{"compound": "(010) Au3Sb2 surface", "space_group": "Pbam", "system": "12.6 Å slab", "method": "r2SCAN", "remark": "doubtful", "density of electronic states g(E) within roughly 0.2 eV on either side of the Fermi level [states/eV per atom]": 0.349}
{"compound": "β-HgS", "space_group": "F-43m", "system": "Na substituting for Hg, 1 in 16", "method": "HSE06", "remark": "doubtful: it includes the strain energy of another functional's geometry", "substitution energy [eV]": -0.30}
{"compound": "SrZrO3", "space_group": "Pnma", "system": "Ag substituting for Sr, 1 in 8", "method": "HSE06", "theoretical widest band gap in the vicinity of the Fermi level [eV]": 3.800, "theoretical energy of the lowest unoccupied state relative to the highest occupied state [eV]": 1.427, "cell spin magnetic moment [μB]": 1, "largest atomic spin magnetic moment [μB]": 0.376}
{"compound": "(100) CaMg2Zn9 surface", "space_group": "C2/m", "system": "8.5 Å slab", "method": "HSE06", "remark": "doubtful: it includes the strain energy of another functional's geometry", "surface energy σ [J m-2]": 0.92}
{"compound": "Ti6CoNi2Pd3", "space_group": "Cmmm", "method": "optB86b-vdW", "theoretical energy band gap [eV]": 0.00}
{"compound": "Sr2Au4Ge3Sb", "space_group": "C222", "system": "substitutional La impurity at the Sr site (La_{Sr}), 1/6 substitution", "method": "r2SCAN", "substitution energy [eV]": -0.57}
{"compound": "In3Al2N2P3", "space_group": "Imm2", "system": "(010) surface, 3.8 Å film", "method": "PBEsol", "theoretical energy band gap [eV]": 0.50}
{"compound": "LaWB4", "space_group": "Cmmm", "method": "PBEsol", "mass density [g/cm³]": 8.946, "average nearest-neighbor distance [Å]": 2.055, "lattice parameter a [Å]": 7.561, "cell parameter along the b axis [Å]": 9.692, "c [Å]": 3.708, "average nearest-neighbor distance around La (CN = 18) [Å]": 2.919}
{"compound": "ZrVNi4Ga2", "space_group": "P4/mmm", "method": "AM05", "density of electronic states g(E) within roughly 0.4 eV on either side of the Fermi level [states/eV per atom]": 0.771}
{"compound": "Sr3TiFe2O9", "space_group": "P-3m1", "method": "r2SCAN", "remark": "doubtful", "electron spin polarization in an energy window around EF [%]": 60.63}
{"compound": "CoNi6Cu", "space_group": "P4/mmm", "system": "neutral Co-on-Ni antisite (next to 4 Co and 8 Ni), 32-atom cell", "method": "PBEsol+DMFT", "largest persistent d-electron local moment in the paramagnet [μB]": 1.258, "maximum instantaneous local moment of a d shell [μB]": 1.741}
{"compound": "Cu2ZnSiS3Te", "space_group": "Cm", "method": "TM", "hole effective mass mh* harmonically averaged over directions [m_e]": 0.779}